compound & system & method & remark & result \\
\hline
bare W(110) slab & reaction CH3SO3* → CH3* + SO2* + O* at a full inhibitor layer of methanesulfonic acid (bound by MeSO3H → CH3SO3* + ½ H2; 6.1 per nm²), surface cell area 1.48 nm² & transition-state theory on rev-vdW-DF2//r2SCAN+rVV10 & r2SCAN+rVV10 missed its lab check on layers' densities and losses; faster ways of decomposing weren't searched; other bonds change too; the product can fall back, so it assumes a further step that takes 1 s; the products may lie far above their lowest places; with estimated vibrations & log10 of the net rate per site in s⁻¹ at 150 °C, ignoring competing reactions -10.7; log10 of the net rate per site in s⁻¹ at 250 °C, ignoring competing reactions -8.6; log10 of the net rate per site in s⁻¹ at 350 °C, ignoring competing reactions -7.2; log10 of the net rate per site in s⁻¹ at 450 °C, ignoring competing reactions -6.2 \\
amorphous SiO$_2$ with 4.1 OH/nm² & reaction O-H* + Ru(EtCp)2 → O-Ru(EtCp)* + EtCpH (Ru(EtCp)2 = bis(ethylcyclopentadienyl)ruthenium) at a full inhibitor layer of (dimethylamino)trimethylsilane (bound by SiMe3(NMe2) + H* → SiC3H9* + C2H7N; 2.8 per nm²), less one molecule per cell,, in-plane cell area 1.45 nm², pressure of the gas 10 Pa & transition-state theory on ωB97M-V//r2SCAN+rVV10 & not checked against measurements; one patch of a glass that a learned potential made; the slab has a lower form; with estimated vibrations & log10 of the net rate per site in s⁻¹ at 150 °C, ignoring competing reactions -26.3; log10 of the net rate per site in s⁻¹ at 250 °C, ignoring competing reactions -21.9; log10 of the net rate per site in s⁻¹ at 350 °C, ignoring competing reactions -18.9 \\
a-Si$_3$N$_4$ surface bearing 4.3 NH$_2$ groups and 4.3 NH groups per nm² & reaction N-H* + MoCl5 → N-MoCl4* + HCl at a full inhibitor layer of 1,2-ethanedithiol (bound by ethanedithiol + NH2* → C2H5S2* + NH3; 3.4 per nm²), less one molecule per cell,, in-plane cell area 1.16 nm², pressure of the gas 10 Pa & transition-state theory on r2SCAN+rVV10 & not checked against measurements; an unconfirmed saddle; its edge-sharing tetrahedra may be unusually reactive; one patch of a glass that a learned potential made; the reference layer relaxed to a lower form; the separated products may be too high; the slab has a lower form; with estimated vibrations & log10 of the net rate per site in s⁻¹ at 250 °C, ignoring competing reactions -2.4; log10 of the net rate per site in s⁻¹ at 400 °C, ignoring competing reactions -2.3; log10 of the net rate per site in s⁻¹ at 550 °C, ignoring competing reactions -2.2 \\
bare Mo(110) slab & reaction [C5H7O2]* + MoCp2H2 → H* + [C5H7O2]MoH(C5H5)2* (MoCp2H2 = bis(cyclopentadienyl)dihydridomolybdenum) at a full inhibitor layer of acetylacetone (enol) (bound by Hacac → C5H7O2* + ½ H2; 3.3 per nm²), less one molecule per cell,, in-plane cell area 1.54 nm², pressure of the gas 10 Pa & transition-state theory on r2SCAN+rVV10 & not checked against measurements; from a constrained structure, not a true saddle; the final products' energy is unknown; with estimated vibrations & log10 of the net rate per site in s⁻¹ at 150 °C, ignoring competing reactions -51.4; log10 of the net rate per site in s⁻¹ at 250 °C, ignoring competing reactions -41.8; log10 of the net rate per site in s⁻¹ at 350 °C, ignoring competing reactions -35.3 \\
bare Ru(0001) slab & reaction Ru(EtCp)2 → C14H17Ru* + H* (by C-H scission; Ru(EtCp)2 = bis(ethylcyclopentadienyl)ruthenium) at a full inhibitor layer of methoxytrimethylsilane (bound by SiMe3(OMe) → SiC4H11O* + ½ H2; 2.5 per nm²), in-plane cell area 1.57 nm², pressure of the gas 10 Pa & transition-state theory on optB88-vdW//r2SCAN+rVV10 & not checked against measurements; an unconfirmed saddle; assumes that the H is carried off; with estimated vibrations & log10 of the net rate per site in s⁻¹ at 150 °C, ignoring competing reactions -6.3; log10 of the net rate per site in s⁻¹ at 250 °C, ignoring competing reactions -5.4; log10 of the net rate per site in s⁻¹ at 350 °C, ignoring competing reactions -4.8 \\
amorphous HfO$_2$ with 6.7 OH/nm² & reaction O-H* + HfCp(NMe2)3 → O-Hf(C5H5)(NMe2)2* + HNMe2 (HfCp(NMe2)3 = (cyclopentadienyl)tris(dimethylamido)hafnium) at a full inhibitor layer of trichloro(propyl)silane (bound by Si(nPr)Cl3 + H* → SiC3H7Cl2* + HCl; 2.5 per nm²), less one molecule per cell,, in-plane cell area 1.19 nm², pressure of the gas 10 Pa & transition-state theory on rev-vdW-DF2//r2SCAN+rVV10 & not checked against measurements; a surface atom is drawn up, over an unknown barrier; from a constrained structure, not a true saddle; one patch of a glass that a learned potential made; the top may be a constrained point on the way into the layer; with estimated vibrations & log10 of the net rate per site in s⁻¹ at 150 °C, ignoring competing reactions -13.7; log10 of the net rate per site in s⁻¹ at 250 °C, ignoring competing reactions -12.5; log10 of the net rate per site in s⁻¹ at 350 °C, ignoring competing reactions -11.6 \\
amorphous Al$_2$O$_3$ with 7.2 OH/nm² & reaction PhCOOH → C7H5O2* + H* (by O-H scission; PhCOOH = benzoic acid), in-plane cell area 1.11 nm², pressure of the gas 10 Pa & transition-state theory on rev-vdW-DF2//r2SCAN+rVV10 & this method missed its lab check on sticking probabilities; includes a surface proton's move; one patch of a glass that a learned potential made; other bonds change too; the product can fall back, so it assumes a further step that takes 1 s; the slab has a lower form & log10 of the net rate per site in s⁻¹ at 150 °C, ignoring competing reactions 0.5; log10 of the net rate per site in s⁻¹ at 250 °C, ignoring competing reactions -0.5; log10 of the net rate per site in s⁻¹ at 350 °C, ignoring competing reactions -2.7; log10 of the net rate per site in s⁻¹ at 450 °C, ignoring competing reactions -4.3 \\
bare Cu(111) slab & reaction FC6H4NH2 → C6H5FN* + H* (by N-H scission), in-plane cell area 0.88 nm², pressure of the gas 10 Pa & transition-state theory on r2SCAN+rVV10 & this method missed its lab check on sticking probabilities; assumes that the H is carried off & log10 of the net rate per site in s⁻¹ at 150 °C, ignoring competing reactions -2.0; log10 of the net rate per site in s⁻¹ at 250 °C, ignoring competing reactions -1.5; log10 of the net rate per site in s⁻¹ at 350 °C, ignoring competing reactions -1.3; log10 of the net rate per site in s⁻¹ at 450 °C, ignoring competing reactions -1.1 \\